Computed values

1. dissociation of adsorbed MoCl4 into adsorbed MoCl3 and Cl on Al-precovered Mo(110) (14.3 Al atoms per nm²), simulation cell of 1.12 nm² in the surface plane: optB88-vdW//rev-vdW-DF2 (remark: the same calculation in rev-vdW-DF2 missed its lab check on clean surfaces' barriers; further bonds break past the saddle) transition-state energy relative to the gas-phase reactant -3.14 eV, transition-state destabilisation relative to the clean surface, both energies referenced to the gas (positive = less stable) 2.34 eV